First-principles data

Compound & Symmetry & Case & Functional & Remark & Axial hyperfine parameter b of ⁹¹Zr (defined by A∥ = a + 2b) [MHz] \\
\hline
monoclinic ZrO$_{2}$ & P2$_{1}$/c & F dopant on an O site complexed with a F interstitial defect (F$_{O}$–F$_{i}$), charge -1, spin 1/2, on the O site with 3 Zr at a mean 2.09 Å, about C1 symmetry, nucleus: Zr with 7 O at 2.05 to 2.21 Å, 4.08 Å from the atom with the most spin & PBEsol on HSE06 geometries & hardly checked against measurements for such a metal; the orbital term is left out, and may be large; the isotropic part lacks core polarization & 0.73 \\